Q: What does r²SCAN+rVV10 give for a-Si₀.₆₄Li₀.₁₉Mg₀.₁₇O₁.₅₄₅ (remark: a learned potential made the glass)?
A: The dens. is 2.429 g cm⁻³, the Young's modulus E is 73.420 GPa, the average cation coordination number is 4.058, the average nearest-neighbor bond length is 1.767 angstrom and the ΔE_form is -2.895 eV atom⁻¹.

Task: estimate the r²SCAN+rVV10 result for a-In₀.₅₁Si₀.₂₇Ge₀.₂₂O₁.₇₄₅ (remark: a learned potential made the glass).
Answer: mass density ρ_m 5.08 g cm⁻³

Task: estimate the r²SCAN+rVV10 result for a-As₃₃Ge₃₆Se₃₁ (remark: a learned potential made the glass).
Answer: dens. 4.821 g cm⁻³, Young's modulus E 35.250 GPa, average coordination number Z 3.060, average nearest-neighbor bond length 2.466 angstrom and ΔE_form -0.027 eV atom⁻¹

Task: estimate the DFT-r2SCAN result for a-N₂₈P₁₅W₅₇ (remark: a learned potential made the glass).
Answer: dens. 13.874 g cm⁻³, average coordination number Z 8.867, average nearest-neighbor bond length 2.599 angstrom and ΔE_form -0.024 eV atom⁻¹

Task: estimate the r²SCAN+rVV10 result for a-Hf₀.₅₉La₀.₂₄Al₀.₁₇O₁.₇₉₅ (remark: a learned potential made the glass).
Answer: dens. 7.690 g cm⁻³, Young's modulus E 122.997 GPa, average cation coordination number 6.168, average nearest-neighbor bond length 2.177 angstrom and ΔE_form -3.664 eV atom⁻¹

Q: What does r²SCAN+rVV10 give for a-HfYOxNy (Hf:Y = 78:22, O:N = 53:47) (remark: a learned potential made the glass)?
A: The mass density ρ_m is 8.78 g cm⁻³.

Q: What does a learned potential give for a-As₁₃Sb₂₀Se₆₇?
A: The dens. is 4.814 g cm⁻³ and the number of atoms per unit volume is 33.319 atoms/nm³.

Task: estimate the DFT-r2SCAN result for amorphous B₆Co₈₇Zr₇ alloy (remark: a learned potential made the glass; some cells are partly ordered).
Answer: mass density ρ_m 8.53 g cm⁻³

Task: estimate the r²SCAN+rVV10 result for a-Si₀.₇B₀.₂₅Zr₀.₀₅O₁.₈₇₅ (remark: a learned potential made the glass).
Answer: mass density ρ_m 2.27 g cm⁻³

Task: estimate the a learned potential result for a-As₅Ge₃₈S₈Se₄₉.
Answer: dens. 4.248 g cm⁻³, number of atoms per unit volume 35.229 atoms/nm³ and MCN 2.814

Q: What does DFT-r2SCAN give for amorphous B₂₀Co₃₁Mn₃₅P₁₄ alloy (remark: a learned potential made the glass)?
A: The mass density ρ_m is 6.69 g cm⁻³.

Task: estimate the r²SCAN+rVV10 result for a-Ge₂₄S₅₀Sb₈Te₁₈ (remark: a learned potential made the glass).
Answer: mass density ρ_m 3.75 g cm⁻³

Task: estimate the r²SCAN+rVV10 result for a-Te₀.₉P₀.₁ (remark: a learned potential made the glass).
Answer: mass density ρ_m 5.58 g cm⁻³

Task: estimate the r²SCAN+rVV10 result for amorphous Zn75In16Al9 oxide (remark: a learned potential made the glass).
Answer: dens. 5.582 g cm⁻³, Young's modulus E 94.736 GPa, average cation coordination number 4.359, average nearest-neighbor bond length 2.000 angstrom and ΔE_form -1.755 eV atom⁻¹

Task: estimate the r²SCAN+rVV10 result for a-Ga₀.₅₂Zn₀.₄₈O₁.₂₆ (remark: a learned potential made the glass).
Answer: dens. 5.268 g cm⁻³, Young's modulus E 98.242 GPa, average cation coordination number 4.391, average nearest-neighbor bond length 1.934 angstrom and ΔE_form -1.801 eV atom⁻¹

Task: estimate the r²SCAN+rVV10 result for a-Ba₀.₄₅Zn₀.₃₂Si₀.₂₃O₁.₂₃ (remark: a learned potential made the glass).
Answer: mass density ρ_m 4.93 g cm⁻³

Task: estimate the DFT-r2SCAN result for amorphous B₂₀Co₂₄Fe₅₆ alloy (remark: a learned potential made the glass).
Answer: mass density ρ_m 7.63 g cm⁻³

Q: What does r²SCAN+rVV10 give for a-Zr₀.₄₇La₀.₂₈Y₀.₂₅O₁.₇₃₅ (remark: a learned potential made the glass)?
A: The dens. is 5.679 g cm⁻³, the Young's modulus E is 114.420 GPa, the average cation coordination number is 6.562, the average nearest-neighbor bond length is 2.284 angstrom and the ΔE_form is -3.748 eV atom⁻¹.

Task: estimate the r²SCAN+rVV10 result for a-Nb₀.₅₇Ti₀.₄₃O₂.₂₈₅ (remark: a learned potential made the glass).
Answer: mass density ρ_m 4.17 g cm⁻³

Q: What does r²SCAN+rVV10 give for a-Hf₀.₇₄Al₀.₂₆O₁.₈₇ (remark: a learned potential made the glass)?
A: The dens. is 8.257 g cm⁻³, the Young's modulus E is 152.059 GPa, the average cation coordination number is 6.033, the average nearest-neighbor bond length is 2.053 angstrom and the ΔE_form is -3.601 eV atom⁻¹.

Task: estimate the r²SCAN+rVV10 result for a-Si₀.₅₇Ge₀.₂₉Ca₀.₁₄O₁.₈₆ (remark: a learned potential made the glass).
Answer: dens. 2.933 g cm⁻³, Young's modulus E 59.527 GPa, average cation coordination number 4.336, average nearest-neighbor bond length 1.816 angstrom and ΔE_form -2.633 eV atom⁻¹

Q: What does r²SCAN+rVV10 give for a-As₂₉Se₅₃Te₁₈ (remark: a learned potential made the glass)?
A: The dens. is 4.707 g cm⁻³, the Young's modulus E is 15.790 GPa, the average coordination number Z is 2.323, the average nearest-neighbor bond length is 2.486 angstrom and the ΔE_form is 0.009 eV atom⁻¹.

Task: estimate the a learned potential result for a-SiTaSrOxNy (Si:Ta:Sr = 59:36:5, O:N = 78:22).
Answer: dens. 4.489 g cm⁻³, number of atoms per unit volume 68.041 atoms/nm³ and average cation coordination number 4.554

Q: What does r²SCAN+rVV10 give for a-Ta₀.₆La₀.₂₃Al₀.₁₇O₂.₁ (remark: a learned potential made the glass)?
A: The dens. is 6.998 g cm⁻³, the Young's modulus E is 91.725 GPa, the average cation coordination number is 6.036, the average nearest-neighbor bond length is 2.111 angstrom and the ΔE_form is -3.249 eV atom⁻¹.